Simulation summary

According to transition-state theory on rev-vdW-DF2//r2SCAN+rVV10, tricarbonyl(trimethylenemethane)ruthenium adsorbed on a full inhibitor layer of pyridine (bound by pyridine → pyridine*; 2.5 per nm²), less one molecule per cell, on clean Ru(0001) surface (1.57 nm² slab cell, gas phase at 10 Pa) (remark: not checked against measurements; with estimated vibrations) has a log₁₀ of the equilibrium fractional surface coverage of the undissociated molecule at 250 °C, reactions excluded of 0.0.
At the HSE06 level, carbon in an interstitial position (C_i) in silicon (Si) (electrically neutral) (remark: rough, as its electronic state depends on the k-points; rough, as an atom is too loosely held to be harmonic) shows an on-site spring constant k_min of carbon in the most compliant direction of 1.4 eV/Å², an on-site IFC of C (intermediate axis) of 30.7 eV/Å² and a maximum principal value of the onsite force-constant tensor Φii of the carbon atom of 34.0 eV/Å².
At the PBEsol ΔSCF on r2SCAN geometries level, rhodium at the silicon position (Rh_Si) in beta-silicon nitride (charge +1, atom: N with 2 Si at 1.75 to 1.76 Å and 1 Rh at 1.82 Å, 1.8 Å from the defect) (remark: such values missed their lab check; less sure, as charge may have moved towards the hole) shows a N 1s core-level shift relative to the same site in the perfect crystal of 1.04 eV and a N 1s core-level shift with respect to the site-averaged pristine bulk value of 0.75 eV.
At the rev-vdW-DF2 level, CH3CC adsorbed on Si-terminated MnP-type RhSi(011) (axes b < a < c) shows a net Bader charge of the adsorbate of -1.61 e, a work function change upon adsorption at one adsorbate per 1.58 nm² of -0.22 eV and a largest harmonic frequency of the adsorbed species of 3012 cm-1.
According to rev-vdW-DF2, interstitially dissolved S in the subsurface region of Al3Sc(111) terminated by Al and Sc (1.1 × 10¹⁴ S atoms/cm², most stable position down to a depth of 2.15 Å) (remark: metastable, as a structure with a displaced host atom lies over 1 eV lower) has a maximum atomic displacement d_max in the host of 0.83 Å and a host-lattice strain energy of 1.48 eV.
At the r²SCAN level, wurtzite AlN co-doped with Be (12.5% of cation sites) and Ge (12.5% of cation sites) (0 GPa, Al36Be6Ge6N48 quasirandom supercell, single configuration) shows an open-circuit longitudinal sound velocity along the c axis of 10.41 km s⁻¹.
According to DD-RSH-CAM, chlorine in an interstitial position (Cl_i) in normal spinel magnesium aluminate (remark: a lower state may be missing; not converged with the cell's size; the host's gap may be too wide; the guest may have taken a host atom's site; this method missed its lab check) has a (0/+1) thermodynamic transition level above the valence band edge of 4.76 eV, a (0/+1) thermodynamic transition level below the conduction band edge of 4.47 eV, a (−1/0) thermodynamic transition level above the valence band edge of 5.07 eV and a (−1/0) thermodynamic transition level below the conduction band edge of 4.17 eV.
According to r2SCAN + Boltzmann transport, the Si-terminated (001) surface of MnP-type NiSi with one C adatom per supercell ((Ni) subsurface layer 0.59 Å below the top layer as cut, in-plane cell area 103 Å²) (remark: this method missed its lab check on pure metals; the bare face reconstructs in this cell) has a fraction of drift momentum lost in surface scattering, 1 - p (0 if specular) of 0.643, a resistivity size-effect coefficient per surface, Δρ × t, thick-film limit, average over current directions of 11.36 μΩ cm nm, a Δρ·d per surface, thick-film limit, I ∥ [010] of 14.83 μΩ cm nm, a Δρ·d per surface, thick-film limit, I ∥ [100] of 7.88 μΩ cm nm, a per-defect diffuse scattering cross section of 22.2 Å² and a surface-defect resistivity increase times thickness, referred to the clean surface, per 1 nm⁻² of defects of 3.92 μΩ cm nm.
At the r2SCAN+rVV10 level, trimethyl(pyrrolidino)silane adsorbed on amorphous SiO2 with 4.1 Si-CH3 per nm² (associative (non-dissociative) adsorption at 0.69 nm⁻²) (remark: one small patch, and a learned potential made the glass) shows a net Bader charge of the adsorbate of 0.02 e and a vacuum-level change caused by the adsorbate of 0.00 eV.
According to r²SCAN, AlB2-type magnesium diboride (space group P6/mmm) (remark: not checked against measurements) has a ballistic conductance per unit area across the (0001) plane of 0.686 ×10¹⁵ S/m², a ballistic conductance per unit area across the (10-10) plane of 0.839 ×10¹⁵ S/m², a ballistic conductance per unit area across the (11-20) plane of 0.842 ×10¹⁵ S/m², a ballistic conductance per unit area across the (10-11) plane of 0.805 ×10¹⁵ S/m² and a ⟨G/A⟩ in the ballistic limit, averaged over all plane normals of 0.809 ×10¹⁵ S/m².
At the r2SCAN+rVV10 level, Ni(EtCp)2 adsorbed on bare Cu(111) (coverage 0.67 per nm², reacted: split into NiC7H9 (on Cu) and C7H9 (on Cu), 5 Ni-C bonds opened) (remark: this method missed its lab check; other products may be lower) shows a reactive adsorption energy relative to the gas-phase molecule (negative = exothermic) of -2.54 eV.
At the r2SCAN+rVV10 level, a surface Ti atom (bonded to 5 N, and to O of the adsorbate; level with the adsorbate-free surface's top heavy atom; one of 2 alike) beside intact adsorbed CO2 on clean (100) surface of TiN (adsorption density 0.86 nm⁻²) shows a minimum Ti–N bond length of 2.00 Å, a largest bonded Ti–N distance of 2.23 Å and a Ti(surface)-O(adsorbate) bond distance of 2.21 Å.
According to scalar-relativistic PBE0, the Ne + Pt system (two neutral atoms in free space) (pair energy minus the sum of the isolated-atom energies, lowest state found) (remark: not checked against measurements) has an interatomic potential at 0.25 Å of 7470.9 eV, an interatomic potential at 0.3 Å of 4777.3 eV, an interatomic potential at 0.35 Å of 3197.2 eV, an interatomic potential at 0.4 Å of 2228.2 eV, an interatomic potential at 0.45 Å of 1596.6 eV and an interatomic potential at 0.5 Å of 1161.4 eV.
According to PBEsol + Boltzmann transport with a constant mean free path, 1T-rhodium ditelluride (space group P-3m1) (after r2SCAN structural relaxation) (remark: the same calculation in r2SCAN missed its lab check; without dispersion, so weakly bound layers or chains may lie too far apart) has a nH(295 K) from the magnitude of the mean Hall coefficient of 3.12 ×10²² cm⁻³ and a ratio of Hall mobility to mean free path (in nm) at 295 K of 1.45 cm²/(V s).
According to PBEsol + Landauer transport, the hcp Os (31-43) twin boundary (remark: the same calculation in r2SCAN missed its lab check) has a RA of 0.912 fΩ m², a mean electron reflection probability of 54.7 % and a Landauer conductance per unit area of 0.5996 ×10¹⁵ S/m².
At the r2SCAN+rVV10 level, tetragonal (P42/nmc) Hf0.5Zr0.5O2 with Mg on 3.12% of the cation sites and compensating vacancies on 1.56% of the O sites (clamped to the polar phase's (111) plane at +1% biaxial strain, in its own lowest orientation, one quasi-random Zr16Hf15MgO63 cell) (remark: the tetragonal cell is distorted, and is tetragonal only on average) shows a cell volume normalized per cation site of 33.43 Å³ and a mean biaxial stress (tension positive) of 0.6 GPa.